Computed values

PBEsol predicts that InPbSb (P63mc) has an arithmetic mean of the Voigt and Reuss shear moduli of 17.61 GPa, a polycrystalline Young's modulus (Hill) of 45.46 GPa, a second-order elastic constant C11 of 54.29 GPa, a second-order elastic constant C12 of 29.00 GPa, a second-order elastic constant C13 of 27.66 GPa and a second-order elastic constant C33 of 49.42 GPa.
rVV10 gives triclinic Sb2SnSe5 (P1, triclinic) an arithmetic mean of the Voigt and Reuss shear moduli of 5.27 GPa, a polycrystalline Young's modulus (Hill) of 14.07 GPa, a Poisson's ratio from the Hill-averaged bulk and shear moduli of 0.334, a vL (polycrystal) of 2.117 km s⁻¹ and a speed of sound (shear waves, polycrystal) of 1.056 km s⁻¹.
PET-OMat-S (machine-learned potential) predicts that MoGeSi (Cmmm) has an arithmetic mean of the Voigt and Reuss shear moduli of 141.3 GPa, a polycrystalline Young's modulus (Hill) of 334.8 GPa, a Poisson's ratio from the Hill-averaged bulk and shear moduli of 0.185, a vL (polycrystal) of 6.963 km s⁻¹, a speed of sound (shear waves, polycrystal) of 4.329 km s⁻¹ and a Debye temperature from elastic constants of 583.4 K.
PET-OMat-S (machine-learned potential) predicts that orthorhombic Nb2WHfC4 (Pmmm, orthorhombic) has an arithmetic mean of the Voigt and Reuss shear moduli of 159.4 GPa, a polycrystalline Young's modulus (Hill) of 402.7 GPa, a Poisson's ratio from the Hill-averaged bulk and shear moduli of 0.263, a vL (polycrystal) of 6.764 km s⁻¹, a speed of sound (shear waves, polycrystal) of 3.836 km s⁻¹ and a Debye temperature from elastic constants of 563.9 K.
HSE06 predicts that Ca2NF (Fd-3m) has an arithmetic mean of the Voigt and Reuss shear moduli of 46.58 GPa, a polycrystalline Young's modulus (Hill) of 115.3 GPa, a second-order elastic constant C11 of 116.5 GPa, a second-order elastic constant C12 of 51.85 GPa, a second-order elastic constant C44 of 59.53 GPa and a max. Γ phonon freq. (computed cell) of 542.5 cm-1.
PET-MAD-S 1.6+D3(BJ) (machine-learned potential) predicts that triclinic In6AsP3Sb2 (P1, triclinic) has an arithmetic mean of the Voigt and Reuss shear moduli of 25.02 GPa, a polycrystalline Young's modulus (Hill) of 65.46 GPa, a Poisson's ratio from the Hill-averaged bulk and shear moduli of 0.308, a Vickers hardness HV from an empirical formula of 3.777 GPa, a vL (polycrystal) of 4.111 km s⁻¹ and a speed of sound (shear waves, polycrystal) of 2.164 km s⁻¹.
PET-OMAD-S (machine-learned potential) gives orthorhombic Pd3TaTi2Ge3 (Amm2, orthorhombic) an arithmetic mean of the Voigt and Reuss shear moduli of 62.39 GPa, a polycrystalline Young's modulus (Hill) of 166.6 GPa, a Poisson's ratio from the Hill-averaged bulk and shear moduli of 0.335, a vL (polycrystal) of 5.063 km s⁻¹, a speed of sound (shear waves, polycrystal) of 2.522 km s⁻¹ and a Debye temperature from elastic constants of 339.3 K.
SevenNet-0 (machine-learned potential) predicts that tetragonal hafnium germanate (I-4m2, tetragonal) has an arithmetic mean of the Voigt and Reuss shear moduli of 53.80 GPa, a polycrystalline Young's modulus (Hill) of 145.9 GPa, a second-order elastic constant C11 of 271.2 GPa, a second-order elastic constant C12 of 106.6 GPa, a second-order elastic constant C13 of 136.3 GPa and a second-order elastic constant C33 of 220.0 GPa.
PBEsol gives PtNi5Sn2 (I4/mmm) an arithmetic mean of the Voigt and Reuss shear moduli of 87.98 GPa, a polycrystalline Young's modulus (Hill) of 229.7 GPa, a second-order elastic constant C11 of 320.8 GPa, a second-order elastic constant C12 of 125.7 GPa, a second-order elastic constant C13 of 151.4 GPa and a second-order elastic constant C33 of 273.6 GPa.
PET-OMat-S (machine-learned potential) predicts that orthorhombic GaAlZn4Sr2Ge2 (Amm2, orthorhombic) has an arithmetic mean of the Voigt and Reuss shear moduli of 34.61 GPa, a polycrystalline Young's modulus (Hill) of 84.73 GPa, a max. Γ phonon freq. (computed cell) of 299.4 cm-1, an enthalpy of mixing ΔH_mix from the I4mm end members SrZn2GaGe and SrZn2AlGe of 0.811 meV atom⁻¹, a Poisson's ratio from the Hill-averaged bulk and shear moduli of 0.224 and a vL (polycrystal) of 4.250 km s⁻¹.
PET-OMat-S (machine-learned potential) predicts that NaAgMgSiTe4 (I-4) has an arithmetic mean of the Voigt and Reuss shear moduli of 7.71 GPa, a polycrystalline Young's modulus (Hill) of 21.26 GPa, a second-order elastic constant C11 of 43.33 GPa, a second-order elastic constant C12 of 27.23 GPa, a second-order elastic constant C13 of 26.43 GPa and a second-order elastic constant C33 of 28.36 GPa.
SevenNet-l3i5 (machine-learned potential) predicts that trigonal Cu2YLaO4 (P-3m1, trigonal) ((1,1) superlattice) has an arithmetic mean of the Voigt and Reuss shear moduli of 26.72 GPa, a polycrystalline Young's modulus (Hill) of 74.00 GPa, a max. Γ phonon freq. (computed cell) of 714.6 cm-1 and a Poisson's ratio from the Hill-averaged bulk and shear moduli of 0.385.
MACE-MPA-0 (machine-learned potential) predicts that tetragonal Bi2Mg2RbCs (P4mm, tetragonal) has an arithmetic mean of the Voigt and Reuss shear moduli of 10.58 GPa, a polycrystalline Young's modulus (Hill) of 26.32 GPa, a second-order elastic constant C11 of 42.79 GPa, a second-order elastic constant C12 of 9.62 GPa, a second-order elastic constant C13 of 9.82 GPa and a second-order elastic constant C33 of 19.84 GPa.
PET-MAD-S 1.6 (machine-learned potential) predicts that Mg2SnHg3Se3Te3 (Cm) has an arithmetic mean of the Voigt and Reuss shear moduli of 9.40 GPa, a polycrystalline Young's modulus (Hill) of 25.74 GPa, a Poisson's ratio from the Hill-averaged bulk and shear moduli of 0.369, a vL (polycrystal) of 2.752 km s⁻¹, a speed of sound (shear waves, polycrystal) of 1.255 km s⁻¹ and a Debye temperature from elastic constants of 132.4 K.
MACE-MPA-0 (machine-learned potential) gives hexagonal CuKS (P6_3/mmc, hexagonal) an arithmetic mean of the Voigt and Reuss shear moduli of 22.37 GPa, a polycrystalline Young's modulus (Hill) of 55.69 GPa, a second-order elastic constant C11 of 93.48 GPa, a second-order elastic constant C12 of 33.67 GPa, a second-order elastic constant C13 of 12.59 GPa and a second-order elastic constant C33 of 48.09 GPa.
PET-OMAD-S (machine-learned potential) gives tetragonal Al2RhPd3Ta2 (I4mm, tetragonal) an arithmetic mean of the Voigt and Reuss shear moduli of 81.84 GPa, a polycrystalline Young's modulus (Hill) of 215.0 GPa, a max. Γ phonon freq. (computed cell) of 344.6 cm-1, an enthalpy of mixing ΔH_mix from the P4/mmm end members TaRh2Al and TaPd2Al of 0.755 meV atom⁻¹, a Poisson's ratio from the Hill-averaged bulk and shear moduli of 0.313 and a vL (polycrystal) of 5.043 km s⁻¹.